First-principles data

formula	symmetry	case	functional	remark	result
CHCNH₂/Co(0001)	-	-	optB88-vdW//rev-vdW-DF2	the same calculation in rev-vdW-DF2 missed its lab check	adsorption energy (negative values indicate binding) -2.98 eV; formation energy (gas-phase references: CH₄, NH₃, H₂) 2.06 eV
gas-phase dissociation Mg(NMe2)⁺ → Mg + NMe2⁺	-	-	ωB97M-V//ωB97X-D3(BJ)	not checked against measurements; unsure, as CCSD(T) disagrees; a ground state's spin is unsure; the ion is taken intact, though it has a lower isomer	ΔE_diss(0 K) 3.01 eV
h-BN-like Ga₀.₇₅Sc₀.₂₅N with 12.5% Lu substitution on the cation sublattice, layers constrained to be planar	-	stress-free, Ga₃₀Sc₁₂Lu₆N₄₈ SQS supercell, one configuration	r2SCAN+rVV10	not checked against measurements	E − E_wz 180.1 meV per formula unit
bare CoSi2(111), ending in a Si-Co-Si trilayer	-	C atom (bonded to 3 H and N; one of 3 alike) of intact adsorbed NMe3, coverage 0.91 per nm²	r2SCAN ΔSCF on r2SCAN+rVV10 geometries	its lab check passed, but had no case like this	binding energy E_b of the carbon 1s level with respect to the Fermi energy after calibration to one experimental line 285.79 eV
bare Pt(111) surface	-	one impact of a neutral 4 eV Xe atom, θ_i = 45° from the normal, impact parameters b_1 = 0.88 Å and b_2 = 1.29 Å (both top-layer Pt), T_s = 0 K, depth = 0 at the topmost host atom, negative above	r2SCAN molecular dynamics	one trajectory, not a mean	instantaneous penetration depth of the projectile at 1.3 fs -4.24 Å; instantaneous penetration depth of the projectile at 27.2 fs -3.79 Å; instantaneous penetration depth of the projectile at 53.6 fs -3.33 Å; instantaneous penetration depth of the projectile at 80.2 fs -2.86 Å; instantaneous penetration depth of the projectile at 107.6 fs -2.42 Å; instantaneous penetration depth of the projectile at 137.2 fs -2.06 Å
wurtzite GaN	P63mc	Na on Ga's site, net spin 2 μB at charge 0 and 1 μB at charge -1	HISS	from an extrapolated curve; such barriers missed their lab check, and real ones can be far lower	classical electron-capture energy barrier from the crossing of the configuration-coordinate curves, initial charge 0 1.35 eV; classical hole capture barrier at charge -1 from the configuration coordinate diagram 0.14 eV
surface reaction Ta(NH₃)F₃* → TaF₃* + NH₃* on the N termination of ε-phase TaN(101̄1)	-	-	rev-vdW-DF2	-	Ta-N bond length in the transition state (breaking bond) 2.73 Å; magnitude of the TS imaginary frequency with the slab atoms held fixed 162 cm⁻¹; net adsorbate charge at the transition state from Bader analysis 0.06 e; ΔZPE‡ (forward) -0.04 eV
an extra N atom in amorphous Ti42Si8N50	-	in one cell, at the highest saddle of the easiest endless path, with nearby atoms Ti 1.89, Ti 1.99, Si 2.21 Å away, without zero-point energy	r2SCAN	not checked against measurements; exchange with the host's own atoms wasn't searched, and may be easier; for H in metallic glasses such barriers are mostly above the measured ones; a learned potential made the glass	E_a for permeation from N₂(g) per atom 1.32 eV
conversion of Al(N(CH₃)₂)2 and TaCl₅ into Al(N(CH₃)₂)2Cl and TaCl₄ (all adsorbed) on the aluminum-terminated (110) face of Al₃Ta	-	-	optB88-vdW//rev-vdW-DF2	the same calculation in rev-vdW-DF2 missed its lab check; a lower minimum lies just before the saddle; the top lies below the separated reactants or products	activation energy relative to the separately adsorbed reactants -0.04 eV
TiAl	P4/mmm	4-atom cell indexing	r2SCAN	not checked against measurements	area-normalized bulk ballistic conductance G_bal/A along [001] at 300 K 0.711 ×10¹⁵ S/m²
aqueous half-reaction [RuO(H2O)5]²⁺ + e⁻ ⇌ [Ru(OH)2(H2O)4]⁺	-	-	PBE0-D3(BJ)/SMD//B3LYP-D4 with 12 explicit outer waters	the method's mean absolute error on like measurements is 0.19 V	standard-state reduction potential referenced to SHE 0.93 V
alpha-quartz SiO₂	-	C at an interstitial site (Cᵢ), total magnetic moment 0 μB for q = 0 and 1 μB for q = -1	HSE06	one vibration describes it poorly; such barriers missed their lab check, and real ones can be far lower	classical electron-capture energy barrier from the crossing of the configuration-coordinate curves, initial charge 0 0.07 eV; Marcus-theory energy barrier to electron capture, initial charge 0 0.01 eV; Marcus barrier height for hole trapping at the defect with charge -1 1.78 eV
AsOF⁻ formation by electron attachment to gas-phase AsO₂F with loss of a neutral oxygen atom	-	-	B2GP-PLYP-D3(BJ)//ωB97X-D3(BJ)	not checked against measurements	thermochemical threshold E_th(0 K) 1.33 eV
clean NiSi(010) surface (indexed in Pnma with b as the shortest axis)	-	O atom (bonded to S, and to Si of the surface) of intact adsorbed SOCl2, coverage 0.89 × 10¹⁴ cm⁻²	PBEsol ΔSCF on r2SCAN+rVV10 geometries	its lab check passed, but had no case like this; the thin slab distorts; the surface is metastable, as it has a lower form; at best metastable, as a reacted form is lower	binding energy E_b of the oxygen 1s level with respect to the Fermi energy after calibration to one experimental line 532.23 eV
an isolated pair of neutral V and La atoms	-	lowest electronic state found, relative to the separate atoms	scalar-relativistic PBE0	not checked against measurements	interaction energy at a separation of 0.7 Å 624.0 eV; interaction energy at a separation of 0.8 Å 388.7 eV; interaction energy at a separation of 0.9 Å 243.5 eV; interaction energy at a separation of 1 Å 150.4 eV; interaction energy at a separation of 1.1 Å 95.28 eV; interaction energy at a separation of 1.2 Å 61.10 eV
initially clean TiN(100) with 11.2 F atoms added per nm²	-	recoil ejection of F from the surface, fluorine at the very top of the slab, attached through 1 F–Ti bond, recoiling perpendicularly outward, 0 K, 0.71 nm² cell	r2SCAN+rVV10 on r2SCAN geometries	not checked against measurements	energy cost of removing a neutral fluorine atom with all atomic positions fixed 5.68 eV